Simulation summary

Calculations on Ba3Cd4Ge2 in C2/m with DFT-PBEsol yield a mean atomic volume of 30.0 Å³ per atom.
Calculations on Sn5Pb4Si3 in P3m1 with DFT-PBEsol yield a mean atomic volume of 32.6 Å³ per atom.